DFT results

When MgCo5 in P-62m (cell parameters taken from MgRh5) is calculated with r2SCAN (remark: doubtful: a control may not isolate what it is meant to, or may not be quite as described; without LO-TO splitting), the highest zone-center phonon is 302 cm⁻¹.